Computed values

With r²SCAN, we obtain for hexagonal Pr5Zr3Ni16As12 in P-62m a mean Bader basin volume V_Bader of Pr of 18.9 Å3, a mean Bader basin volume V_Bader of Zr of 13.3 Å3, a mean Bader basin volume V_Bader of Ni of 13.1 Å3 and a mean Bader basin volume V_Bader of As of 18.7 Å3.
Calculations on orthorhombic ordered InSe0.75S0.25 in Pmn21 with r2SCAN+rVV10 yield a mean Bader basin volume V_Bader of In of 28.4 Å3, a mean Bader basin volume V_Bader of Se of 35.3 Å3 and a mean Bader basin volume V_Bader of S of 34.2 Å3.
With r²SCAN, we obtain for tetragonal YRe4B4 in P42/nmc a mean Bader basin volume V_Bader of Y of 13.3 Å3, a mean Bader basin volume V_Bader of Re of 15.5 Å3 and a mean Bader basin volume V_Bader of B of 8.4 Å3.
Calculations on monoclinic KNa3Au2Bi2 in Pm with r2SCAN+rVV10 yield a mean Bader basin volume V_Bader of K of 21.2 Å3, a mean Bader basin volume V_Bader of Na of 11.3 Å3, a mean Bader basin volume V_Bader of Au of 34.7 Å3 and a mean Bader basin volume V_Bader of Bi of 50.3 Å3.
With r²SCAN, we obtain for tetragonal HfZr2Ni9 in P4/mmm a mean Bader basin volume V_Bader of Hf of 12.0 Å3, a mean Bader basin volume V_Bader of Zr of 12.0 Å3 and a mean Bader basin volume V_Bader of Ni of 13.0 Å3.
Calculations on CaMgGa2 in P4/mmm with r²SCAN yield a mean Bader basin volume V_Bader of Ca of 14.8 Å3, a mean Bader basin volume V_Bader of Mg of 6.6 Å3 and a mean Bader basin volume V_Bader of Ga of 31.4 Å3.
Calculations on orthorhombic Sr4Pd3Au in Pmm2 with r²SCAN yield a mean Bader basin volume V_Bader of Sr of 20.9 Å3, a mean Bader basin volume V_Bader of Pd of 34.2 Å3 and a mean Bader basin volume V_Bader of Au of 35.9 Å3.
With r²SCAN, we obtain for rhombohedral Ca3Y in R-3m a mean Bader basin volume V_Bader of Ca of 32.8 Å3 and a mean Bader basin volume V_Bader of Y of 60.4 Å3.
With r2SCAN+U, we obtain for monoclinic Na3Fe2O6 in C2 a mean Bader basin volume V_Bader of Na of 7.9 Å3, a mean Bader basin volume V_Bader of Fe of 6.8 Å3 and a mean Bader basin volume V_Bader of O of 14.6 Å3.
With r2SCAN+U, we obtain for monoclinic V3(PO4)2 in P21/c a mean Bader basin volume V_Bader of V of 12.0 Å3, a mean Bader basin volume V_Bader of P of 2.8 Å3 and a mean Bader basin volume V_Bader of O of 15.5 Å3.
Calculations on monoclinic K5Bi2F12 in C2/m with r²SCAN yield a mean Bader basin volume V_Bader of K of 20.2 Å3, a mean Bader basin volume V_Bader of Bi of 14.7 Å3 and a mean Bader basin volume V_Bader of F of 16.2 Å3.
Calculations on 6H-PuAl3 with r²SCAN yield a mean Bader basin volume V_Bader of Pu of 22.6 Å3 and a mean Bader basin volume V_Bader of Al of 18.1 Å3.